optPBE-vdW run on TiZnGe (space group P6̄m2, No. 187) finished: D(E) averaged from about 0.2 eV below to about 0.2 eV above EF = 0.780 states/eV per atom, mean Fermi velocity ⟨vF⟩ = 2.815 10⁵ m/s, direction-averaged Drude plasma frequency = 3.736 eV, unscreened plasma energy in the basal plane = 3.453 eV, ħω_p,c = 4.245 eV, direction-averaged resistivity scaling figure of merit (ρ0λ) = 12.80 10⁻¹⁶ Ω m²
PET-OMAD-S (machine-learned potential) run on Cd₂PbS₂Se (space group P1, No. 1), in the unit cell of Cd₂HgS₂Se finished: minimum optical phonon frequency ω_min at the Γ point (imaginary modes negative) = 31.49 cm^-1